Calculated properties

[DFT (r2SCAN)] an N dangling bond (backed by two Si and one Ga) with added F near the interface of Si3N4 on the polar faces of GaN, 1.1 Å into the amorphous Si3N4 from interface 1, the Ga face, (0001), of GaN against Si3N4 (remark: one site in one model; one charge is only metastable; the glass itself may hold the carrier; a lower structure may be missing; a nearby site is lower; a lower state of another sort isn't counted; the defect moves or rebonds away from this site; the carrier is trapped on other atoms nearby; the same calculation in HSE06 missed its lab check): E(+1/0) − E_V, with E_V of GaN = -0.12 eV